Calculated properties

When CrLiCs2H6 (P-3m1) is calculated with MACE-MPA-0 (machine-learned potential), the atomic volume is 17 A^3/atom.